First-principles data

With r²SCAN + SOC + Boltzmann transport with a constant mean free path, we obtain for YGa2 [P6/mmm] (r2SCAN structure) (remark: the same calculation in r2SCAN missed its lab check; the lattice has imaginary phonons at 295 K in one or more functionals) a single-band carrier concentration at 295 K from the absolute value of the mean RH of 8.74 ×10²² cm⁻³ and a Hall-effect mobility at 295 K per nm of carrier mean free path of 0.455 cm²/(V s). With HSE06 + Boltzmann transport with a constant mean free path, we obtain for CrB4 [Immm] (r2SCAN structure, axes a < b < c) (remark: the same calculation in r2SCAN missed its lab check; the lattice has imaginary phonons at 295 K in one or more functionals; so anisotropic that a polycrystal's value can lie far from the mean) a single-band carrier concentration at 295 K from the absolute value of the mean RH of 0.707 ×10²² cm⁻³ and a Hall-effect mobility at 295 K per nm of carrier mean free path of 1.65 cm²/(V s). With PBEsol + Boltzmann transport with a constant mean free path, we obtain for Nb6 Sn6 Y1 [#191] (r2SCAN structure) (remark: the same calculation in r2SCAN missed its lab check) a single-band carrier concentration at 295 K from the absolute value of the mean RH of 0.561 ×10²² cm⁻³ and a Hall-effect mobility at 295 K per nm of carrier mean free path of 2.36 cm²/(V s). With LAK + Boltzmann transport with a constant mean free path, we obtain for δ-AuSn [#194] (r2SCAN structure) (remark: the same calculation in r2SCAN missed its lab check) a single-band carrier concentration at 295 K from the absolute value of the mean RH of 4.00 ×10²² cm⁻³ and a Hall-effect mobility at 295 K per nm of carrier mean free path of 1.40 cm²/(V s). Calculations on bcc sodium (r2SCAN structure) with LAK + Boltzmann transport with a constant mean free path (remark: the same calculation in r2SCAN missed its lab check) yield a single-band carrier concentration at 295 K from the absolute value of the mean RH of 2.66 ×10²² cm⁻³ and a Hall-effect mobility at 295 K per nm of carrier mean free path of 1.65 cm²/(V s). With HSE06 + Boltzmann transport with a constant mean free path, we obtain for SrMgIn3 [I-4m2] (r2SCAN structure) (remark: the same calculation in r2SCAN missed its lab check; so anisotropic that a polycrystal's value can lie far from the mean) a single-band carrier concentration at 295 K from the absolute value of the mean RH of 8.14 ×10²² cm⁻³ and a Hall-effect mobility at 295 K per nm of carrier mean free path of 0.303 cm²/(V s). With HSE06 + Boltzmann transport with a constant mean free path, we obtain for LaPd2Ga3 [P6/mmm] (r2SCAN structure) (remark: the same calculation in r2SCAN missed its lab check) a single-band carrier concentration at 295 K from the absolute value of the mean RH of 4.50 ×10²² cm⁻³ and a Hall-effect mobility at 295 K per nm of carrier mean free path of 1.11 cm²/(V s). Calculations on Ag2 Si2 Sr1 [#139] (r2SCAN structure) with r²SCAN + Boltzmann transport with a constant mean free path (remark: this method missed its lab check; the bands' parts of the mean Hall coefficient nearly cancel, so unequal scattering could change even its sign) yield a single-band carrier concentration at 295 K from the absolute value of the mean RH of 14.2 ×10²² cm⁻³ and a Hall-effect mobility at 295 K per nm of carrier mean free path of 0.285 cm²/(V s). With PBEsol + Boltzmann transport with a constant mean free path, we obtain for beta-IrSn₄ (r2SCAN structure) (remark: the same calculation in r2SCAN missed its lab check) a single-band carrier concentration at 295 K from the absolute value of the mean RH of 1.67 ×10²² cm⁻³ and a Hall-effect mobility at 295 K per nm of carrier mean free path of 1.66 cm²/(V s). With LAK + Boltzmann transport with a constant mean free path, we obtain for Ba3 Ge2 N2 [#11] (r2SCAN structure, axes b < a < c) (remark: the same calculation in r2SCAN missed its lab check; without dispersion, so weakly bound layers or chains may lie too far apart; so anisotropic that a polycrystal's value can lie far from the mean; numerically unsure, as it hardly conducts in one direction) a single-band carrier concentration at 295 K from the absolute value of the mean RH of 0.856 ×10²² cm⁻³. Calculations on B2 Ir3 Y1 [#191] (r2SCAN structure) with r²SCAN + SOC + Boltzmann transport with a constant mean free path (remark: the same calculation in r2SCAN missed its lab check; so anisotropic that a polycrystal's value can lie far from the mean) yield a single-band carrier concentration at 295 K from the absolute value of the mean RH of 8.39 ×10²² cm⁻³ and a Hall-effect mobility at 295 K per nm of carrier mean free path of 0.448 cm²/(V s). Calculations on Nb3 Ni2 Si1 [#227] (r2SCAN structure) with r²SCAN + Boltzmann transport with a constant mean free path (remark: this method missed its lab check; may not be converged) yield a single-band carrier concentration at 295 K from the absolute value of the mean RH of 1.05 ×10²² cm⁻³ and a Hall-effect mobility at 295 K per nm of carrier mean free path of 2.19 cm²/(V s).